DFT results

With r²SCAN, we obtain for LaCoN3 in P-1 a 2p orbital population per N atom (occupied states) of 3.4 and a VBM-referenced center of mass of the occupied N 2p partial DOS of -5.45 eV.

With r²SCAN+rVV10, we obtain for Nb3SBrCl6 in P3m1 a magnitude of C_Q(S) of 3.16 MHz, a highest ν_NQR(S) of 1.58 MHz, an electric field gradient (EFG) V_zz at bromine nuclei of -2.90 ×10²¹ V/m², an asymmetry parameter of the electric field gradient at Br of 0.00, a magnitude of C_Q(Br) of 21.7 MHz and a highest ν_NQR(Br) of 10.8 MHz.